Computed values

When Ta at the Σ3 (111)[1-10] symmetric tilt grain boundary in bcc Mo (substituting for Mo 1.9 Å from the boundary plane, one solute atom per 0.69 nm²) is calculated with DFT (r2SCAN) (remark: this method missed its lab check), the segregation energy from a substitutional site in bulk Mo (negative if bound) is 0.02 eV.